r²SCAN+rVV10 gives GaAlO₃ [Pnma, no. 62] a formation enthalpy of -2.73 eV/atom.

HSE06 gives LaAl₃C₃ [Pnma, no. 62] a theoretical smallest valence-to-conduction band separation at the same k-point of 0.61 eV and a theoretical band gap including spin-orbit coupling of 0.44 eV.

PBEsol predicts that CsZn₄SbTe₃O₁₆ [P1̄, no. 2] has an average surface energy γ_avg of the Wulff particle of 0.39 J/m^2, a percentage of total facet area from the dominant form in the equilibrium morphology of 40 %, a Wulff shape flatness of 1.4, an elongation of the equilibrium crystal shape of 2.78, a sphericity Ψ of the equilibrium particle shape of 0.76 and a formation energy of a 5 nm nanoparticle of -1.224 eV/atom.

r2SCAN predicts that MnRhPdIn [P2₁/m, no. 11] has a cell volume per atom of 15.7 Å³/atom.

r2SCAN gives Ca₂AlTaO₆ [P2₁/c, no. 14] a formation enthalpy of -3.38 eV/atom.

r2SCAN gives the (0 1 0) surface plane of Y₂PtSi₆ [Cmce, no. 64] an E_surf of 1.47 J/m^2.

r²SCANh predicts that Ga15AlHfSn7O40 [P1] has a total magnetic moment per atom of 0.00 μ_B/atom.

r²SCAN+rVV10 predicts that the (101̄2) surface plane of RbScTe₂ [P6₃/mmc, no. 194] has an IP of 4.63 eV.

r2SCAN predicts that IrO₂ [Pa3̄, no. 205] has a modulus of rigidity (G) of 159 GPa and a Young's modulus of elasticity of 410 GPa.

r2SCAN gives Hf₂NbWC₄ [P6₃/mmc, no. 194] a bulk modulus K of 300 GPa.

r²SCAN+rVV10 predicts that Tl₃ZnCl₅ [I4/mcm, no. 140] has a formation enthalpy of -1.32 eV/atom.

r²SCAN+rVV10 predicts that PdHf₂Te₄ [P3̄m1, no. 164] has a modulus of rigidity (G) of 24 GPa and a Young's modulus of elasticity of 60 GPa.

r2SCAN predicts that the (110) surface of Co2CrGe [Fm-3m] (remark: on (110), with the saddle 0.25 eV below the gas) has a NH₃ dissociation barrier starting from the gas-phase molecule at the r2SCAN level of 0.00 eV.

r²SCAN+rVV10 gives KThCuPo₃ [Cmcm, no. 63] a formation enthalpy of -0.87 eV/atom.

r2SCAN predicts that KRuIr₃As₄ [Pma2, no. 28] has a modulus of rigidity (G) of 21 GPa and a Young's modulus of elasticity of 53 GPa.

a hydrogen-like model (on r²SCAN+rVV10's band mass) predicts that the point defect Hᵢ in PdSiS [Pca2₁, no. 29] (remark: a hydrogen-like estimate) has a depth of the donor charge transition level from the CBM of 0.01 eV and a depth of the deepest CTL from the closest band edge of 0.01 eV.